Calculated properties

Compound	Symmetry	Case	Functional	Remark	Result
TiTaNiAu(110)	P4mm	4.5 Å thick	r²SCAN	-	density of states within about 0.2 eV of the Fermi level 0.983 states/eV per atom
Sc2SbBi	Pbcm	(100) surface, 8.3 Å film	N12	-	density of states within about 0.2 eV of the Fermi level 0.284 states/eV per atom
Mg2Sc2Ir4B	I4/mmm	(101) surface, 18.7 Å film	GAM	-	density of states within about 0.2 eV of the Fermi level 0.272 states/eV per atom
PdIn2	Fddd	(010) surface, 7.4 Å film	GGA-PBEsol	-	density of states within about 0.2 eV of the Fermi level 0.443 states/eV per atom
UPS(100)	P4/nmm	3.7 Å thick	GGA-PBEsol	-	density of states within about 0.2 eV of the Fermi level 1.506 states/eV per atom; spin polarisation near the Fermi level 94.66 %; largest spin moment on one atom 2.011 μB
Sn₃AsTe₂(001)	C2/m	6.6 Å thick	r²SCAN	-	density of states within about 0.2 eV of the Fermi level 0.370 states/eV per atom
Zr₂O	-	(010)-oriented film, ~8 Å thick, outermost Zr replaced by Sn	MS1	-	density of states within about 0.2 eV of the Fermi level 0.450 states/eV per atom
W4Mo3	R3m	(11-20) surface, 4.4 Å film	r²SCAN	-	density of states within about 0.2 eV of the Fermi level 0.916 states/eV per atom
V₂Sn(101)	I4/mmm	6.1 Å thick	HSE	-	density of states within about 0.2 eV of the Fermi level 0.496 states/eV per atom
TiMnSb(11-20)	P6₃/mmc	9.0 Å thick	GGA-PBEsol	doubtful	density of states within about 0.2 eV of the Fermi level 0.830 states/eV per atom; spin polarisation near the Fermi level -22.86 %; largest spin moment on one atom 3.218 μB
ScRh₄Ga₃(10-10)	R-3m	6.2 Å thick	r²SCAN	-	density of states within about 0.2 eV of the Fermi level 0.468 states/eV per atom
PtNiCu₂Al₆(010)	Cm	8.3 Å thick	r²SCAN	-	density of states within about 0.2 eV of the Fermi level 0.307 states/eV per atom
MoRu3Al2	P4/mmm	(110) surface, 4.2 Å film	r²SCAN	-	density of states within about 0.2 eV of the Fermi level 1.005 states/eV per atom
Nb₃WMo₂	Cm	-	r²SCAN	-	density of states within about 0.2 eV of the Fermi level 0.596 states/eV per atom
hcp elemental tin(11-20)	P6₃/mmc	11.8 Å thick	vdW-DF2	doubtful	density of states within about 0.2 eV of the Fermi level 0.627 states/eV per atom
TaCo₄Al₃(100)	I4/mmm	10.2 Å thick	GGA-PBEsol	-	density of states within about 0.2 eV of the Fermi level 0.614 states/eV per atom; largest spin moment on one atom 0.013 μB
SrPt₂InSb(010)	P2₁/m	4.5 Å thick	GGA-PBEsol	-	density of states within about 0.2 eV of the Fermi level 0.470 states/eV per atom
Ti2VFe	P4/mmm	(110) surface, 8.3 Å film	GGA-PBEsol	-	density of states within about 0.2 eV of the Fermi level 1.116 states/eV per atom
Ta₂Sn(100)	I4/mmm	8.8 Å thick	HSE	-	density of states within about 0.2 eV of the Fermi level 0.417 states/eV per atom
NiAgCu₂Al₆(11-20)	P3m1	8.3 Å thick	r²SCAN	-	density of states within about 0.2 eV of the Fermi level 0.234 states/eV per atom
Co5NiAl6	P2/m	(100) surface, 18.0 Å film	GGA-PBEsol	-	density of states within about 0.2 eV of the Fermi level 0.548 states/eV per atom
MgPt₅Pd₂	I4/mmm	-	HSE	-	density of states within about 0.2 eV of the Fermi level 0.683 states/eV per atom
Zr₆VGa₂	P-62m	-	GGA-PBEsol	-	density of states within about 0.2 eV of the Fermi level 1.018 states/eV per atom; shear modulus (Hill average) 38.91 GPa; Young's modulus (Hill average) 104.5 GPa; elastic constant C11 174.2 GPa; elastic constant C12 72.51 GPa; elastic constant C13 98.37 GPa
Ti4NiGaN2	P-6m2	-	r2SCAN+rVV10	-	density of states within about 0.2 eV of the Fermi level 0.663 states/eV per atom
HfNiSi₂(100)	P4/nmm	11.0 Å thick	GGA-PBEsol	-	density of states within about 0.2 eV of the Fermi level 0.560 states/eV per atom
ScTaRuFe(110)	F-43m	8.7 Å thick	GGA-PBEsol	-	density of states within about 0.2 eV of the Fermi level 0.851 states/eV per atom
InBiO₂	-	(10-10)-oriented film, approximately 9 Å thick, indexed in the ordered unit cell, with Au on the outermost Bi sites	GGA-PBEsol	doubtful	density of states within about 0.2 eV of the Fermi level 0.162 states/eV per atom
SnTe₅	-	(100)-oriented film, ca. 11 Å thick	HSE	doubtful	density of states within about 0.2 eV of the Fermi level 0.323 states/eV per atom
WAg(100)	Cmme	4.7 Å thick	r2SCAN+SOC	-	density of states within about 0.2 eV of the Fermi level 0.631 states/eV per atom
Ag₅Cu	-	(010)-oriented film, film thickness ca. 8 Å, Miller–Bravais indices {11-20} in the hexagonal parent, Au substitution at the outermost Ag positions	r²SCAN	-	density of states within about 0.2 eV of the Fermi level 0.273 states/eV per atom
TaPtZn₂(110)	P4mm	8.0 Å thick	r²SCAN	-	density of states within about 0.2 eV of the Fermi level 0.496 states/eV per atom
Ti₅In₄	-	(110)-oriented film, ca. 7 Å thick	GGA-PBEsol	-	density of states within about 0.2 eV of the Fermi level 1.341 states/eV per atom